{"formula": "Fe4Pd", "sg": "Fmmm", "xc": "MACE-MPA-0 (machine-learned potential)", "volume [Å³ per atom]": 12.9}
{"formula": "C2Si9Sn", "sg": "Cm", "xc": "PET-OMat-S (machine-learned potential)", "volume [Å³ per atom]": 17.5}
{"formula": "Tl2Ga2SSe3", "sg": "P3m1", "case": "at 1 GPa", "xc": "PBE+D3(BJ)", "volume [Å³ per atom]": 25.8}
{"formula": "Hf3N8Si3", "sg": "R3", "xc": "GGA-PBEsol", "volume [Å³ per atom]": 11.5}